Calculated properties

With r2SCAN+rVV10, we obtain for CuAu-ordered In₀.₅Al₀.₅As in P4̄m2, no. 115 a K/G of 1.93, a longitudinal elastic wave velocity (vl) of 4.91 km s⁻¹, a transverse acoustic velocity of 2.72 km s⁻¹, a Debye-averaged speed of sound of 3.03 km s⁻¹, a Debye characteristic temperature of 307 K and a theoretical minimum κL of 0.67 W m-1 K-1. With DFT-r2SCAN, we obtain for cubic La-Ni-Ag compound La₁₂Ni₆Ag in Im3̄, no. 204 (remark: metallic, and in good metals electrons carry most of the heat) a K/G of 3.20, a longitudinal elastic wave velocity (vl) of 2.81 km s⁻¹, a transverse acoustic velocity of 1.32 km s⁻¹, a Debye-averaged speed of sound of 1.49 km s⁻¹, a Debye characteristic temperature of 147 K and a theoretical minimum κL of 0.33 W m-1 K-1. Calculations on tetragonal Mg-Pd-Cu compound Mg₂PdCu in P4/mmm, no. 123 with DFT-r2SCAN (remark: metallic, and in good metals electrons carry most of the heat) yield a K/G of 2.56, a longitudinal elastic wave velocity (vl) of 4.79 km s⁻¹, a transverse acoustic velocity of 2.43 km s⁻¹, a Debye-averaged speed of sound of 2.72 km s⁻¹, a Debye characteristic temperature of 325 K and a theoretical minimum κL of 0.86 W m-1 K-1. Calculations on tetragonal Mg-Hf-Ir compound MgHf₂Ir₃ in P4/mmm, no. 123 with DFT-r2SCAN (remark: metallic, and in good metals electrons carry most of the heat) yield a K/G of 2.22, a longitudinal elastic wave velocity (vl) of 4.20 km s⁻¹, a transverse acoustic velocity of 2.23 km s⁻¹, a Debye-averaged speed of sound of 2.49 km s⁻¹, a Debye characteristic temperature of 290 K and a theoretical minimum κL of 0.74 W m-1 K-1.